Computed values

Q: What does PBE give for ScVH₂ (No. 47)?
A: The minimum optical phonon frequency ω_min at the Γ point (imaginary modes negative) is 165.2 1/cm.

Q: What does PBE give for CuAu-ordered In₀.₅Ga₀.₅Sb (No. 115)?
A: The minimum optical phonon frequency ω_min at the Γ point (imaginary modes negative) is 43.74 1/cm.